[r2SCAN+rVV10] Ru2P2S (space group Pnma) (remark: the magnetic order is undecided): maximum on-site magnetic moment = 0.36 μB, μ_0M_s = 0.00 T, Fermi-level spin polarization magnitude = 0.00 %
[a test of r2SCAN+U's magnetic order (no splitting calculated)] ZnFe2V3O11 (space group P-1) (remark: not an altermagnet): mean altermagnetic spin-splitting energy calculated with the HSE06 hybrid functional = 0.000 eV
[r2SCAN] PtGaO4 (space group I41md): heat of formation = -1.14 eV/atom
[r2SCAN] Cd3ZnCr8S16 (space group P63mc): elastic shear modulus = 37 GPa, Young's modulus of elasticity = 97 GPa
[r2SCAN] Fe2UO6 (space group P-31m): volumetric mass density = 7.19 g/cm3, energy relative to the most stable decomposition products = 44 meV per atom, cohesive energy per atom = 5.87 eV/atom
[r2SCAN+rVV10] SrCdSn (space group P63mc), (10-12) slab: surface energy = 0.84 J m-2
[r2SCAN+rVV10] CeScCdH7 (space group C2/m): heat of formation = -0.38 eV/atom
[r2SCAN+U] Bi3FeO6 (space group Cmc21): E(lowest collinear) − E(spin spiral) = 0.0 meV per magnetic atom, canting angle from collinear alignment of the spin spiral's closest spins that rotate relative to each other = 0.00 degrees, magnitude of the spin-spiral wave vector q = 0 ° per nm
[r2SCAN+DMFT at 600 K with a fixed double counting, paramagnetic] Co3Zn4 (space group R-3m), double counting: fixed, bands: r2scan, kelvin: 600: band gap of the paramagnetic state from DMFT = 0.0 eV, largest long-time local moment (z component, paramagnetic DMFT) = 0.54 μB, largest instantaneous local magnetic moment along one axis from DMFT = 1.48 μB
[r2SCAN] Ga5C4 (space group P2/m): magnetization M = 0.00 Bohr magnetons per atom
[r2SCAN+DMFT at 600 K with a fixed double counting, paramagnetic] Ti5FeSb3 (space group P63/mcm), double counting: fixed, kelvin: 600: band gap of the paramagnetic state from DMFT = 0.0 eV, largest long-time local moment (z component, paramagnetic DMFT) = 1.75 μB, largest instantaneous local magnetic moment along one axis from DMFT = 2.26 μB
[PBEsol+DMFT at 600 K] BaCoN (space group Cmcm), double counting: following, bands: pbesol, kelvin: 600: magnetic-ion contribution to the states at the poorer edge of the DMFT gap (0 if there is no gap or a wide band sets it) = 0.00 %